We ran r2SCAN+rVV10 on the reaction CBr4(g) → CBr3* + Br* (dissociative adsorption; CBr3 goes to the In atom and Br to the P atom) at the two atoms of one dimer (bare In and bare P) on bare InP (001) slab with a mixed-dimer 2×4 reconstruction (surface cell area 2.77 nm²) (remark: not checked against measurements) and found that its energy of adsorption before reaction, with negative values for bound states is -0.76 eV, its energy of the product relative to the separated reactants is -1.39 eV and its reaction energy relative to the separated reactants, product at the best site found is -2.77 eV. When the gas-phase reaction Rh(acac)(cod) + H2 → RhH(cod) + Hacac (acac: acetylacetonato, cod: 1,5-cyclooctadiene) is calculated with PBE0-D3(BJ), the magnitude of the imaginary frequency at the transition state is 475 1/cm, the breaking H-H bond length in the transition state is 0.916 Å, the breaking Rh-O bond length in the transition state is 2.985 Å, the length of the incipient O-H bond at the first-order saddle point is 1.419 Å and the length of the incipient Rh-H bond at the first-order saddle point is 1.719 Å. We ran one-shot HSE06 on r2SCAN+rVV10 orbitals and geometries on a free-standing (100) film of 8 cation layers cut from tetragonal (P42/nmc) Hf0.5Zr0.5O2 (indexed on a 3.6 × 3.6 × 5.2 Å cell, Hf and Zr in alternate planes, 2×1 cell, bare) (remark: this method missed its lab check; it may have no barrier to the lower form; only metastable; the k-mesh can miss a band edge) and found that its IP (bulk VBM, higher-vacuum-level side) is 9.21 eV and its bulk-referenced IP of the surface with the lower vacuum energy is 7.71 eV. When a two-atom system of uncharged Ca and Mn in free space (lowest-lying electronic state obtained) is calculated with scalar-relativistic r2SCAN, the highest occupied one-electron energy level at an internuclear separation of 0.5 Å is -2.20 eV, the highest occupied one-electron energy level at an internuclear separation of 0.6 Å is -3.24 eV, the highest occupied one-electron energy level at an internuclear separation of 0.7 Å is -3.43 eV, the highest occupied one-electron energy level at an internuclear separation of 0.8 Å is -3.83 eV, the highest occupied one-electron energy level at an internuclear separation of 0.9 Å is -5.53 eV and the highest occupied one-electron energy level at an internuclear separation of 1 Å is -5.20 eV. We ran scalar-relativistic r2SCAN on a two-atom system of uncharged Ne and Sn in free space (collision: head-on, energy: CM frame, electronic state: lowest found) (remark: not checked against measurements) and found that its minimum interatomic separation R_min in a collision at 1 eV is 2.023 Å, its minimum interatomic separation R_min in a collision at 3 eV is 1.758 Å, its minimum interatomic separation R_min in a collision at 10 eV is 1.474 Å, its minimum interatomic separation R_min in a collision at 30 eV is 1.231 Å, its minimum interatomic separation R_min in a collision at 100 eV is 0.974 Å and its minimum interatomic separation R_min in a collision at 300 eV is 0.725 Å. When an O atom (neighbours Ga at 1.91 Å (which has 5 O), Ga at 2.05 Å (4 O), In at 2.10 Å (5 O), In at 2.24 Å (6 O); 2.73 Å from the defect) at an O vacancy holding one H (charge 0; as H on metal; the missing O was bonded to 3 In and 1 Zn; nearest metals In at 1.9 Å, Ga at 1.9 Å, In at 2.5 Å, In at 3.0 Å and Zn at 3.0 Å) in amorphous In-Ga-Zn-O (In:Ga:Zn = 4:1:1) is calculated with r2SCAN meta-GGA (remark: a learned potential made the glass; the structure isn't a minimum in HSE06; it may ionize in a larger cell; this form is never the stable one in HSE06), the s-channel spin population in the atom's projector augmented-wave sphere is 0.003 electrons and the p component of the local spin magnetization in the PAW sphere is 0.035 electrons. We ran transition-state theory on HSE06-D3(BJ)//r2SCAN+rVV10 with a ωB97M-V cluster correction on the reaction GeH4(g) + Cl* → GeH3* + HCl(g) (exchange with a surface group; the two bonds swap partners) at a surface Si atom on Cl-covered Si(111) (1.15 nm² cell) (remark: not checked against measurements) and found that its log10 of the pseudo-first-order rate constant (s⁻¹) for reaction of a free site with the gas at 1 Torr and 400 °C is -21.6, its log10 of the pseudo-first-order rate constant (s⁻¹) for reaction of a free site with the gas at 1 Torr and 600 °C is -15.9, its log10 of the pseudo-first-order rate constant (s⁻¹) for reaction of a free site with the gas at 1 Torr and 800 °C is -12.2 and its log10 of the pseudo-first-order rate constant (s⁻¹) for reaction of a free site with the gas at 1 Torr and 1000 °C is -9.7. When the reaction O-H* + MoOCl4 → O-MoOCl3* + HCl on Cu2O(100) with 5.6×10¹⁴ cm⁻² bridging OH (copper native oxide model) (1.43 nm² surface unit cell) is calculated with optB88-vdW//r2SCAN+rVV10 (remark: r2SCAN+rVV10 missed its lab check on barriers; a spin crossing wasn't calculated), the apparent activation energy relative to the separated reactants is -1.68 eV. When the gas-phase reaction WOCl4 + HF → WOFCl3 + HCl is calculated with ωB97M(2)//PBE0-D3(BJ) (remark: not checked against measurements; the barrier from the reactants' complex may be much higher), the enthalpy of activation, ΔH‡, at T = 298 K for a single step, with separated reactants as the zero of enthalpy is 21.6 kJ mol⁻¹. When adsorbed NO on clean Pnma NiSi(010), with b the shortest cell edge (adsorbed without dissociation, 0.89/nm²) is calculated with r2SCAN+rVV10 (remark: the thin slab distorts; the surface is metastable, as it has a lower form; at best metastable, as a reacted form is lower in r2SCAN+rVV10), the deformation energy of the surface is 0.77 eV, the distortion energy of the adsorbate, E_dist,ads is 2.52 eV, the adsorbate-slab interaction energy, excluding deformation energies is -5.96 eV, the non-local van der Waals contribution to the adsorption energy is -0.19 eV, the change in zero-point energy upon adsorption is 0.06 eV and the highest harmonic vibrational frequency of the adsorbate is 799 1/cm. We ran HSE06 hybrid DFT on Pt at the Al position (Pt_Al) in monoclinic ordered Ga0.125Al0.875N in Cm, No. 8 (ordered compound, not a random alloy, Wyckoff site 2a, 4 × N at d_avg = 1.90 Å) (remark: spin-orbit coupling matters here, and is left out; less sure for a partly filled d or f shell; the host's gap may be too narrow) and found that its (+2/+1) thermodynamic transition level above the valence band edge is 0.48 eV, its (+2/+1) thermodynamic transition level below the conduction band edge is 4.75 eV, its (+1/0) thermodynamic transition level above the valence band edge is 1.46 eV, its (+1/0) thermodynamic transition level below the conduction band edge is 3.77 eV, its (0/−1) thermodynamic transition level above the valence band edge is 2.76 eV and its (0/−1) thermodynamic transition level below the conduction band edge is 2.47 eV. When a Zn atom (neighbours O at 1.96, 1.98, 2.02 and 2.03 Å; nearest metal Zn at 2.67 Å; 3.21 Å from the defect) at interstitial H (charge +1; as a hydroxyl; nearest metals Zn at 2.5 Å, Zn at 2.5 Å, Zn at 2.6 Å, Zn at 2.6 Å and Zn at 2.6 Å) in amorphous In-Zn oxide (In:Zn = 1:3) is calculated with LAK ΔSCF on r2SCAN geometries (remark: not checked against measurements; a learned potential made the glass; includes a lasting rearrangement of the glass; without the cell's charged background, about 0.2 eV higher per unit of positive charge), the XPS chemical shift ΔEb of the Zn 2p level relative to its mean in the defect-free film is -0.12 eV. We ran optB88-vdW//rev-vdW-DF2 on CNH2* → CNH* + H* on Ru(10-11) (remark: the same calculation in rev-vdW-DF2 missed its lab check) and found that its activation barrier relative to the adsorbed reactant is 1.25 eV. We ran LAK on r2SCAN geometries on an O atom (bonded to 1 In, 1 Ga and 2 Zn; 3.18 Å from the defect) at an O vacancy holding one H (charge -1; as H on metal; the missing O was bonded to 2 In and 1 Zn; nearest metals Zn at 1.8 Å, In at 2.1 Å, In at 2.3 Å, In at 3.3 Å and In at 3.4 Å) in amorphous In-Ga-Zn-O (In:Ga:Zn = 2:1:3) (remark: such values missed their lab check; a learned potential made the glass; metals trap two of the electrons, and in HSE06 such forms are almost never as stable as charge +1; includes a lasting rearrangement of the glass) and found that its C_Q (e²qQ/h) of ¹⁷O is -1.50 MHz. We ran transition-state theory on rev-vdW-DF2//r2SCAN+rVV10 on the reaction HCOOH → CHO2* + H* (by C-H scission, on the surface's metal atoms) on clean TiN(100) (cell footprint 1.16 nm², gas pressure set to 10 Pa) (remark: this method missed its lab check on sticking probabilities; with estimated vibrations) and found that its kB T² d ln k/dT for the reaction from the adsorbed state at 250 °C is 1.17 eV, its log10 k_fwd (k_fwd in s⁻¹, adsorbed reactant) at 250 °C is 1.4, its log10 of the rate constant of the reverse reaction in s⁻¹ at 250 °C is 8.4 and its log10 of the reaction probability at 250 °C is -6.3. When an O atom (bonded to 2 In and 2 Zn; 3.00 Å from the defect) at interstitial H (charge -1; as H on metal; nearest metals In at 1.7 Å, In at 2.1 Å, Zn at 2.9 Å, Ga at 3.0 Å and In at 3.1 Å) in amorphous In-Ga-Zn-O (In:Ga:Zn = 4:2:3) is calculated with r2SCAN meta-GGA (remark: not checked against measurements; a learned potential made the glass; usually not the lowest form at this charge; without the cell's charged background, about 0.2 eV higher per unit of positive charge; with the core hole its sign may differ), the O 1s binding energy shift in the initial-state approximation, relative to the O mean in the pristine film is -0.01 eV and the initial-state ΔBE(O 1s) vs. the same atom without the defect is -0.08 eV. When a substitutional fluorine impurity (F_O) in an amorphous oxide of In and Ga in the atomic ratio 1:5 (O site originally coordinated by three Ga atoms at 1.87, 1.91 and 1.92 Å) is calculated with HSE06 hybrid DFT (remark: a learned potential made the glass; not checked against measurements; one site in one model; includes a lasting rearrangement of the glass), the (+1/−1) thermodynamic transition level below the conduction band edge is -0.75 eV. We ran r2SCAN with HSE06 band edges + a hydrogenic model with r2SCAN's band mass on interstitial K in Zn2SnO4 in P4122 (remark: a lower state may be missing; the host's gap may be too narrow) and found that its (+1/0) thermodynamic transition level above the valence band edge is 3.24 eV and its (+1/0) thermodynamic transition level below the conduction band edge is 0.03 eV. We ran r2SCAN-D4/SMD//B3LYP-D4 on the aqueous cleavage of the Si-Cl bond of Si(OSiH3)3-Cl (a cluster model of SiO2 with leftover Cl) by water (helped by HF) (3 added explicit waters, c(etchant) = 1 mol/L, along the associative path) (remark: this method missed its lab check; the change with temperature is unreliable) and found that its log10 k (Eyring, per bond, k in s⁻¹, 80 °C, 1 M etchant) is 2.7. We ran r2SCAN meta-GGA on the vacancy-H pair (V_Ga–H_i) in β-Ga2O3 (charge -1, at a 4-fold site of Ga, Cs symmetry, local vibrational mode: the 2nd highest of 2, a bend or wag of H across its bond to O) and found that its ν_harm is 930 1/cm and its ¹⁸O-labelled mode wavenumber in the harmonic approximation (label replacing one ¹⁶O at 0.97 Å from the H of the defect) is 924 1/cm. When the reaction [C4H9S]* + MoCl5 → Cl* + [C4H9S]MoCl4 at a full inhibitor layer of butanethiol (bound by BuSH + OH* → C4H9S* + H2O; 3.0 per nm²), less one molecule per cell, on hydroxylated monoclinic ZrO2(-111) with 4.5 bridging OH nm⁻² (cell footprint 1.33 nm², gas pressure set to 10 Pa) is calculated with transition-state theory on rev-vdW-DF2//r2SCAN+rVV10 (remark: not checked against measurements; in the adsorbed product the ligand only bridges to the surface; no saddle was found; the products lie above the transition state; with estimated vibrations), the log10 of the net rate per site in s⁻¹ at 250 °C, ignoring competing reactions is 3.9, the log10 of the net rate per site in s⁻¹ at 400 °C, ignoring competing reactions is 4.1 and the log10 of the net rate per site in s⁻¹ at 550 °C, ignoring competing reactions is 4.0. We ran r2SCAN with HSE06 band edges on C at the Sc position (C_Sc) in monoclinic ordered Sc0.125Al0.875N in Cm, No. 8 (ordered alloy) (remark: a charge may not be stable; this method missed its lab check on levels) and found that its ZPL position for hole capture by a center of charge 0 is 4.17 eV, its reorganisation energy λ for hole capture by a centre of charge 0 is 1.22 eV, its average phonon energy for hole capture in charge state 0 is 66 meV, its lower bound on the Huang–Rhys factor S for hole capture in charge state 0 is 18.6, its classical nonradiative hole-trapping barrier (defect charge 0 before capture) is 1.78 eV and its emission FWHM at 300 K for hole capture in charge state 0 is 0.72 eV. We ran r2SCAN+rVV10 on polar orthorhombic (Pca21) Hf0.5Zr0.5O2 with Co on 3.12% of the cation sites and compensating vacancies on 1.56% of the O sites (no applied stress, one quasirandom Zr16Hf15CoO63 supercell, single-domain homogeneous reversal, Pbcm-mediated, O crossing from one side of the cation planes to the other) (remark: this method missed its lab check; real films switch at far lower fields) and found that its homogeneous-switching coercive field from the path's steepest slope, forward is 15.3 MV/cm and its Ec,int from the path's maximum slope, backward direction is 15.4 MV/cm. We ran r2SCAN meta-GGA on an O atom (bonded to 2 In and 1 Ga; 3.43 Å from the defect) at interstitial H (charge -1; as a hydroxyl; nearest metals In at 2.6 Å, Ga at 2.8 Å, Ga at 2.8 Å, In at 2.9 Å and Ga at 3.0 Å) in non-crystalline In-Ga oxide of metal composition In:Ga = 3:1 (remark: not checked against measurements; a learned potential made the glass; it may ionize in a larger cell; metals trap two of the electrons, and in HSE06 such forms are almost never as stable as charge +1; without the cell's charged background, about 0.2 eV higher per unit of positive charge; with the core hole its sign may differ) and found that its O 1s binding energy shift in the initial-state approximation, relative to the O mean in the pristine film is -0.10 eV and its initial-state ΔBE(O 1s) vs. the same atom without the defect is -0.17 eV. We ran RPBE//r2SCAN+rVV10 on the etch step XeF2(g) → F (on 2 Cu) + XeF (on 2 Cu) (XeF2 breaking its Xe-F bond) on Cu (100) surface, no adsorbates (surface unit cell of 1.01 nm²) (remark: not checked against measurements) and found that its E(product) − E(separated reactants) is -1.44 eV. When the reaction Zr(CH3)3* + F* + CH4(g) → Zr(CH3)4* + HF(g) at the added Zr atom (originally bonded to 6 F) on β-ZrF4(100) with one added ZrF4 unit (surface unit cell of 1.54 nm²) is calculated with r2SCAN+rVV10 (remark: not checked against measurements), the ligand uptake energy (negative = exothermic) is 2.94 eV. When a Ga-on-N antisite (Ga_N) in hexagonal GaN (charge +3, spin 1/2, about Cs symmetry, nucleus: N with 4 Ga at 1.89 to 1.97 Å, 4.21 Å from the atom with the most spin) is calculated with PBEsol on HSE06 geometries (remark: this charge is never the stable one), the ¹⁴N isotropic hyperfine coupling constant is 4.00 MHz, the ¹⁴N anisotropic hyperfine constant b (A∥ = a + 2b) is 0.81 MHz, the ¹⁴N nuclear quadrupole coupling constant is 0.49 MHz and the net unpaired spin inside the atomic Voronoi polyhedron is 0.017 electrons. When B-doped wurtzite Al0.67Sc0.33N with B on 8.33% of cation sites (cell relaxed to zero stress, single Al28Sc16B4N48 SQS, all units switched together via the layered hexagonal phase) is calculated with r2SCAN+rVV10 (remark: not checked against measurements), the barrier height for polarization switching is 123.0 meV per formula unit and the energy of the switched state relative to the initial state, with the dopant sites unchanged is 22.8 meV per formula unit. We ran transition-state theory on ωB97M-V//PBE0-D3(BJ) on the gas-phase reaction SiHCl3 + NH3 → SiCl3(NH2) + H2 (remark: not checked against measurements; the barrier from the reactants' complex may be much higher) and found that its log10(k_obs/s⁻¹) under pseudo-first-order conditions, 100 Pa co-reactant, 200 °C is -14.6, its log10(k_obs/s⁻¹) under pseudo-first-order conditions, 100 Pa co-reactant, 300 °C is -11.6 and its log10(k_obs/s⁻¹) under pseudo-first-order conditions, 100 Pa co-reactant, 400 °C is -9.4. When a Ga atom (bonded to 4 O; 3.64 Å from the defect) at interstitial H (charge +1; as a hydroxyl; nearest metals Ga at 2.5 Å, Zn at 2.6 Å, Zn at 2.6 Å, Zn at 2.7 Å and Zn at 2.7 Å) in amorphous In-Ga-Zn oxide (In:Ga:Zn = 1:3:2) is calculated with LAK on r2SCAN geometries (remark: such values missed their lab check; a learned potential made the glass), the quadrupole interaction constant C_Q of the ⁷¹Ga nucleus is 12.5 MHz. We ran DFT (PBEsol) on a Mo monomer at a close-packed step on Rh(100) (remark: the same calculation in r2SCAN+rVV10 missed its lab check on metal adatoms) and found that its atomic adsorption energy at the ascending step edge, relative to the free atom (negative if bound) is -7.031 eV. We ran r2SCAN+rVV10 on calcium- and silicon-codoped wurtzite GaN, with 8.33% and 8.33% of cation sites occupied, respectively ((0001) growth plane, -2% biaxial strain, disorder represented by a single quasi-random Ga40Ca4Si4N48 supercell) (remark: this method missed its lab check) and found that its high-frequency relative permittivity ε∞ perpendicular to c is 5.26 and its out-of-plane optical dielectric constant (parallel to c) is 5.57.